Calculated properties

crystal & space group & system & functional & remark & result \\
\hline
the reaction HBr* + O* → OH* + Br* on Mo/Si-terminated tetragonal MoSi2(110) & - & - & harmonic transition-state theory on RPBE//rev-vdW-DF2 & - & log10 k_fwd (s⁻¹ per site, unit coverages) at 200 °C 9.9; log10 k_fwd (s⁻¹ per site, unit coverages) at 300 °C 10.3; log10 k_fwd (s⁻¹ per site, unit coverages) at 400 °C 10.6; base-10 logarithm of the per-site reverse rate constant in s⁻¹ at 300 °C and unit coverages 4.0 \\
Ta at the Σ3 (111) symmetric tilt boundary about [1-10] in bcc W & - & sitting substitutionally on W positions, solute excess counted as 2.87 solute atoms per nm² & r2SCAN & - & shortest Ta-W contact 2.89 angstrom; Ta solute Bader net charge 1.00 e; expansion normal to the boundary relative to the clean boundary 0.06 angstrom \\
Ti2AlN & P6_3/mmc & F_{i} center, most stable position, F coordination: 3 Al + 2 Ti & r2SCAN & rough, from a coarse k-mesh & relaxation volume ΔV_rel 4.1 Å³ \\
(101)-oriented alpha-cristobalite SiO2 with 4.9 Q3 Si-OH surface sites per nm² & - & band of the bend of OH bonded to B (mixed with the B-O stretch of OH bonded to B; the lower in wavenumber of 2 such; one mode per cell) at the reacting site before the step B-O-H* + HfCl4 → B-O-HfCl3* + HCl (earlier: BCl3 binds at O-H and loses Cl as HCl, then H2O replaces the grafted group's Cl with OH, releasing HCl (twice)), cell covering 1.6 square nanometres & r2SCAN+rVV10 & such values missed their lab check in r2SCAN+rVV10 & harmonic wavenumber 1049 cm-1 \\
the reaction Mo((CH3)3CNH)((CH3)3CN)(NH)* → Mo((CH3)3CNH)((CH3)3CN)N* + H* on Mo/N-terminated β-Mo2N(001) & - & - & r2SCAN+rVV10//rev-vdW-DF2 & this method puts whole depositions too far uphill & energy change of the surface reaction, each species adsorbed on its own -0.15 eV \\
amorphous multicomponent oxide with In, Ga and Zn cations in a mole ratio of 1:2:1 & - & O atom (bonded to 1 In, 1 Ga and 1 Zn; 3.29 Å from the defect) at interstitial H (charge +1; as a hydroxyl; nearest metals Ga at 2.3 Å, In at 2.6 Å, Ga at 2.8 Å, Ga at 2.8 Å and Ga at 2.9 Å) & LAK on r2SCAN geometries & such values missed their lab check; a learned potential made the glass & ¹⁷O NMR quadrupolar coupling parameter C_Q 4.87 MHz \\
oxygen interstitial (O_i) in amorphous InGaZnO4 & - & at a site where it rests at charge 0 as a peroxide ion, with O bonded to Ga at 2.05 Å, and O bonded to In at 2.15 Å, In at 2.21 Å, In at 2.65 Å & HSE06 (relaxed in HSE06) & a learned potential made the glass; not checked against measurements, and a related check on crystals missed; one site in one model; includes a lasting rearrangement of the glass & correlation energy U -0.68 eV \\
α-Al2O3 & - & Ga_{Al}-Y_{Al} associate, charge -1, spin 1/2, about C1 symmetry, nucleus: Al with 6 O at 1.70 to 2.05 Å, 3.82 Å from the atom with the most spin & r2SCAN on HSE06 geometries & this charge is never the stable one; the isotropic part lacks core polarization & ²⁷Al isotropic hyperfine coupling constant 25.9 MHz; axial part b of the aluminum-27 hyperfine interaction (A∥ = A_iso + 2b) 1.40 MHz \\
amorphous In-Ga oxide (In:Ga = 1:1) & - & O atom (of those within 4 Å) whose 1s level changes most at an O vacancy holding one H (charge -1; with two electrons trapped on metals) & r2SCAN & such values missed their lab check; a learned potential made the glass; some sites may ionize in a larger cell; some sites aren't minima in HSE06; some sites include a lasting rearrangement of the glass; most sites are probably less stable than at charge +1 & ¹⁷O NMR quadrupolar coupling magnitude abs(C_Q), averaged over the 6 sites with 3 O–In and 1 O–Ga bonds each 2.58 MHz; ¹⁷O NMR quadrupolar coupling magnitude abs(C_Q), averaged over the 8 sites with 1 O–In and 2 O–Ga bonds each 4.89 MHz \\
anatase TiO2 & - & Al_{Ti}-Y_{Ti} associate, charge -1, spin 1/2, about Cs symmetry, nucleus: Al with 6 O at 1.85 to 2.03 Å, part of the defect, 2.03 Å from the atom with the most spin & PBEsol on HSE06 geometries & this charge is never the stable one; the isotropic part lacks core polarization & ²⁷Al isotropic hyperfine coupling constant -13.6 MHz; axial part b of the aluminum-27 hyperfine interaction (A∥ = A_iso + 2b) 0.73 MHz \\
4H-SiC & P6_3mc & Be_{Si}-Mg_{Si} associate, lowest-energy configuration for each charge state & r2SCAN & the spin is unsure; not checked against measurements & relaxation volume in charge state -1 with the Fermi level at the valence band maximum 5.8 Å³; relaxation volume in charge state -1 with the Fermi level at the conduction band minimum 5.4 Å³; sensitivity of the defect formation energy to biaxial tensile strain in the (001) plane, charge state -1, electron chemical potential at the VBM -29 meV/%; lowest slope of formation energy vs. tensile strain among defect orientations, uniaxial stress along [100], charge -1, Fermi level at the valence band maximum -57 meV/%; strain coefficient of the formation energy (tension positive) for uniaxial loading along [100] with free lateral relaxation, most positive over orientations, charge -1, Fermi level at EV 54 meV/% \\
C-type Y2O3 & - & F_{O}-Si_{Y} associate, charge 0, C1 symmetry, local vibrational mode: the 3rd highest of 3 & r2SCAN & its lab check passed, but had no case like this & harmonic wavenumber 706 cm-1; harmonic frequency with the defect's ²⁸Si replaced by ³⁰Si 701 cm-1 \\
gas-phase protolysis Ru(C2H5)Cp(CO)2 + HBr → RuCpBr(CO)2 + C2H6 & - & - & ωB97X-D3(BJ) & - & distance between the newly bonded Ru and Br atoms in the first product 2.50 angstrom; Ru-Br Mayer BO (bond formed, product 1) 0.89; charge on Ru in the first product from Hirshfeld population analysis 0.31 e; r_H–C (new bond in product 2) 1.10 angstrom; Mayer bond index for the H-C bond formed in the second product 0.98 \\
amorphous In2O3 (a-In2O3) & - & O atom (neighbours In at 2.16 Å (which has 6 O), In at 2.19 Å (6 O), In at 2.19 Å (4 O), In at 2.35 Å (6 O); 2.59 Å from the defect) at interstitial H (charge -1; as H on metal; nearest metals In at 1.9 Å, In at 2.7 Å, In at 2.9 Å, In at 3.1 Å and In at 3.2 Å) & LAK ΔSCF on r2SCAN geometries & not checked against measurements; a learned potential made the glass; usually not the lowest form at this charge; without the cell's charged background, about 0.2 eV higher per unit of positive charge & O 1s core-level shift (CLS) from the mean O binding energy in the pristine film -0.08 eV \\
Cl:Si0.5Ge0.5(100)-(2×1) with both atoms of every dimer singly Cl-terminated & - & C atom (in C2H5Zn; bonded to 3 H and C) of reacted ZnEt2 (split into C2H5ClZn (with Cl from the slab, on Cl) and C2H5 (on Ge)), adsorption density 0.82 nm⁻² & r2SCAN+rVV10 & one random arrangement of the alloy; other products may be lower & internuclear distance of the carbon-hydrogen bond 1.09 angstrom; interatomic distance between bonded C atoms 1.53 angstrom; height relative to the topmost heavy atom of the surface before adsorption 2.9 angstrom \\
lone Zn adatom at a square-microfaceted A step on Al(111) & - & - & RPBE & the same calculation in r2SCAN+rVV10 missed its lab check on barriers & Ed on the upper terrace (hop mechanism) 0.038 eV; hop barrier for an adatom attached at the step's foot, moving along the step 0.262 eV; hopping barrier for interlayer transport down the step, measured from the upper-edge site 0.098 eV; Ehrlich–Schwoebel barrier for hopping (step-descent saddle energy minus terrace saddle energy) 0.034 eV; energy barrier for an adatom at the upper step edge to descend by exchange with a step-edge atom 0.051 eV; ES barrier for descent by exchange, E_saddle(step) − E_saddle(terrace) -0.013 eV \\
dissociation step AlH(CH3)2(ad) → AlH(CH3)(ad) + CH3(ad) on Al/Ni-terminated NiAl(110) precovered with 22.4 × 10¹⁴ Ni atoms/cm² & - & 0.94 nm² of surface per periodic cell & optB88-vdW//rev-vdW-DF2 & the same calculation in rev-vdW-DF2 missed its lab check on clean surfaces' barriers; an adsorbed state may be short-lived; the surface itself rearranges; the program warned about an electronic state; the layer rearranges into a lower form than its reference & ETS − E(separately adsorbed products) 0.52 eV \\
HfO2(001) (monoclinic, clean surface) & - & surface Hf atom (bonded to 6 O, and to O of the adsorbate; 1.2 Å below the adsorbate-free surface's top heavy atom) beside intact adsorbed HCOOH, adsorption density 0.95 nm⁻² & r2SCAN ΔSCF on r2SCAN+rVV10 geometries & its lab check passed, but had no case like this; the surface is metastable, as it has a lower form; at best metastable, as a reacted form is lower; a bond of the surface opens; less sure for a transition metal in a compound & EB(Hf 4f7/2) − EB(substrate Hf 4f7/2) 0.15 eV; Hf 4f7/2 CLS in the initial-state approximation, relative to the substrate peak -0.05 eV; core-hole screening contribution to the Hf 4f7/2 BE shift relative to the substrate signal 0.20 eV \\
the aqueous cleavage of the Ga-N bond of GaF2(H2O)-NHGa(OH)2(H2O) (a cluster model of GaN) by H2O2 (keeping its O-O bond) & - & 3 further explicit waters, etchant at 1 mol/L, a path on which the metal first binds the new group & PBE0-D3(BJ)/SMD//B3LYP-D4 & this method missed its lab check; includes the metal's uptake of water; the metal may hold too few waters; forms with a further bridge, which can be much lower, were left out & Gibbs free energy of the reactant complex relative to the separated reactants at 25 °C -0.3 kJ/mol; Gibbs energy of the first transition state relative to the separated reactants (2 Ga-O bonds form and H transfer, 25 °C) 39.0 kJ/mol; G_rel of the intermediate after coordination of a new non-water ligand to the metal and before bond cleavage (25 °C, reference: separated reactants) 2.1 kJ/mol; free energy of the second transition state (Ga–N bond breaking) relative to the isolated reactants at 25 °C 74.7 kJ/mol; ΔG of the product complex vs. separated reactants (25 °C) -12.2 kJ/mol \\
gaseous Mg(iPr-amd) & - & name: (N,N'-diisopropylacetamidinato)magnesium & G0W0@ωB97X-D3(BJ)//ωB97X-D3(BJ) & not checked against measurements & EB of occupied level 19 (numbered from the HOMO, degenerate levels grouped) 18.7 eV; EB of occupied level 20 (numbered from the HOMO, degenerate levels grouped) 20.1 eV; EB of occupied level 21 (numbered from the HOMO, degenerate levels grouped) 22.3 eV; EB of occupied level 22 (numbered from the HOMO, degenerate levels grouped) 23.3 eV; EB of occupied level 23 (numbered from the HOMO, degenerate levels grouped) 23.4 eV; EB of occupied level 24 (numbered from the HOMO, degenerate levels grouped) 24.9 eV \\
K_i in amorphous Ru37Ta37N26 & - & seeded in the largest open-volume sites and relaxed, site-averaged & PBEsol on r2SCAN geometries & not checked against measurements; a learned potential made the glass & E_sol (ref. bulk K) 2.64 eV \\
gas-phase protolysis Ru(MeCp)2 + N2H4 → Ru(NH2NH)(MeCp) + MeCpH & - & MeCpH: 1-methylcyclopentadiene & transition-state theory with Eckart tunneling on ωB97M-V//ωB97X-D3(BJ) & this method missed its lab check on rates; part of the path wasn't followed, so the barrier may be higher & log10 of the per-collision reaction probability at 100 °C in the high-pressure limit -33.8; log10 of the per-collision reaction probability at 200 °C in the high-pressure limit -27.8; log10 of the per-collision reaction probability at 300 °C in the high-pressure limit -23.9; log10 of the per-collision reaction probability at 400 °C in the high-pressure limit -21.1 \\
amorphous multicomponent oxide with In, Ga and Zn cations in a mole ratio of 10:1:1 & - & In atom (bonded to 5 O; 3.48 Å from the defect) at interstitial H (charge +1; as a hydroxyl; nearest metals In at 2.6 Å, In at 2.6 Å, Zn at 2.7 Å, In at 2.8 Å and In at 3.3 Å) & r2SCAN & such values missed their lab check, which had only other elements; a learned potential made the glass & ¹¹⁵In NMR quadrupolar coupling parameter C_Q 280 MHz; ηQ 0.57 \\
Al/Cu-terminated η2-CuAl(001) slab (axes b < c < a) with adsorbed CN & - & 1.23 nm² of surface per periodic cell & rev-vdW-DF2 & not checked against measurements; the surface itself rearranges; may be far too high, as forms that rebuild the surface were set aside & mean formation energy per adsorbate at 9.7 per nm², referenced to CH4(g), NH3(g) and H2(g) 2.62 eV \\